First-principles data

| formula | case | theory | remark | log10 of the reaction probability per collision from the gas (300 °C, if the layer doesn't block it) |
|---|---|---|---|---|
| HCOOH(ads) → COOH(ads) + H(ads) on Ru(0001) with 1.3 nm⁻² of preadsorbed 1,5-cyclooctadiene | 1.59 nm² cell, cod: 1,5-cyclooctadiene | harmonic transition-state theory on r2SCAN+rVV10//rev-vdW-DF2 | the same calculation in rev-vdW-DF2 missed its lab check on clean surfaces' barriers; any barrier to entering the layer is left out | 0.0 |